{"formula": "Ni3AgCuIn3", "sg": "Pmm2", "case": "on the lattice of Ni3AgCuAl3", "xc": "DFT (PBEsol)", "density of states within about 0.2 eV of the Fermi level [states/eV per atom]": 0.423}
{"formula": "VZr2S4Se2", "sg": "Cm, monoclinic", "xc": "vdW-DF2", "density of states within about 0.2 eV of the Fermi level [states/eV per atom]": 0.480, "spin polarisation near the Fermi level [%]": 90.94, "largest spin moment on one atom [μB]": 1.226}
{"formula": "zirconium nickel palladium silicide (ZrNiPdSi2)", "sg": "I-4m2, tetragonal", "xc": "TM", "density of states within about 0.2 eV of the Fermi level [states/eV per atom]": 0.614}
{"formula": "manganese iron indium oxide (Mn6FeInO2)", "sg": "Fm-3m, cubic", "xc": "DFT (PBEsol)", "density of states within about 0.2 eV of the Fermi level [states/eV per atom]": 0.676, "spin polarisation near the Fermi level [%]": -25.19, "largest spin moment on one atom [μB]": 2.884}
{"formula": "nickel aluminum germanide (NiAlGe)", "sg": "F-43m, cubic", "xc": "r2SCAN meta-GGA", "density of states within about 0.2 eV of the Fermi level [states/eV per atom]": 0.329, "mean Fermi velocity [10⁵ m/s]": 9.194, "shear modulus (Hill average) [GPa]": 61.32, "Young's modulus (Hill average) [GPa]": 159.8, "elastic constant C11 [GPa]": 200.6, "elastic constant C12 [GPa]": 102.8}
{"formula": "molybdenum diselenide", "sg": "P2_1/m, monoclinic", "xc": "r²SCAN+D3(BJ)", "remark": "doubtful", "density of states within about 0.2 eV of the Fermi level [states/eV per atom]": 0.164}
{"formula": "tantalum aluminum gallium phosphide (Ta6AlGaP)", "sg": "P-6, hexagonal", "xc": "r²SCAN+D3(BJ)", "density of states within about 0.2 eV of the Fermi level [states/eV per atom]": 0.484}
{"formula": "BaSbAs2", "sg": "C2/m, monoclinic", "case": "at 4 GPa", "xc": "r²SCAN+D3(BJ)", "density of states within about 0.2 eV of the Fermi level [states/eV per atom]": 0.088}
{"formula": "Pd2CoSn4 intermetallic", "sg": "C2/m, monoclinic", "case": "(001) in-plane biaxial strain of -3%", "xc": "r2SCAN meta-GGA", "density of states within about 0.2 eV of the Fermi level [states/eV per atom]": 0.433, "energy relative to the unstrained cell [meV/atom]": 11.84, "mean in-plane stress, positive in tension [GPa]": -3.383}
{"formula": "MnNiSeS3", "sg": "Cm", "xc": "rev-vdW-DF2", "density of states within about 0.2 eV of the Fermi level [states/eV per atom]": 0.476, "spin polarisation near the Fermi level [%]": -24.98, "largest spin moment on one atom [μB]": 2.483}
{"formula": "ZnGaSnBi3 intermetallic", "sg": "Imm2, orthorhombic", "case": "[001]–[100] shear strain: +4.5%", "xc": "r2SCAN meta-GGA", "density of states within about 0.2 eV of the Fermi level [states/eV per atom]": 0.112, "energy relative to the unstrained cell [meV/atom]": 5.369, "shear stress [GPa]": 1.132}
{"formula": "TaIr2 intermetallic", "sg": "Cmcm, orthorhombic", "xc": "r2SCAN meta-GGA", "density of states within about 0.2 eV of the Fermi level [states/eV per atom]": 0.549}